Calculated properties

| formula | case | theory | remark | Si 2p XPS peak position in binding energy (Si VBM at zero, calibrated to one measured peak) [eV] |
|---|---|---|---|---|
| SiO2 on Si(110) | mean line of the regular Si atoms inside the Si in a stack | r2SCAN ΔSCF on HSE06 geometries | one small model of the interface | 99.28 |
| HfO2/SiO2 (IL)/Si(110) | mean line of the regular Si atoms inside the amorphous SiO2 on the channel's upper face in a stack | r2SCAN ΔSCF on HSE06 geometries | one small model of the interface; includes this model's interface dipole | 102.73 |